According to r²SCAN, orthorhombic ordered SnSb₁.₅As₁.₅ (Fmm2) has a density ρ of 6.396 g cm⁻³, an average nearest-neighbour interatomic distance of 2.740 Å, a lattice parameter a of 8.204 Å, a cell parameter along the b axis of 11.66 Å, a lattice parameter c of 8.985 Å and a mean bond length at the Sb site for 6-fold coordination of 3.030 Å.

At the r²SCAN level, orthorhombic SiH₃I (Pmn2₁) (at the lattice parameters of SiH₃Br) shows a theoretical bandgap of 4.09 eV.

At the r²SCAN level, stannite-type Cu₂ZnSiTe₄ (remark: without LO-TO splitting) shows a top zone-centre optical mode of 347 cm-1.

According to r2SCAN+D3(BJ), Zr2SSe2Te (P3m1) has an atomic volume of 26.1 Å^3/atom.

According to r²SCAN, CdBeZn2S4 (P3m1) (+4.5% shear strain between [1-100] and [0001]) has a strain energy of 3.139 meV/atom and a shear stress of 1.136 GPa.

According to DD-r2SCANH, CrVO4-type InVO₄ ((100) in-plane biaxial strain of +1.5%, no out-of-plane cell relaxation) has a theoretical bandgap of 5.86 eV.

According to r²SCAN, monoclinic YAlTe₃ (P2₁/m) has a softest optical mode frequency at q = 0 (negative if unstable) of 32.13 cm-1.

According to SCAN, Zr4GeSn3 (P-43m) has a DOS within ~0.2 eV of E_F of 0.340 states/eV per atom.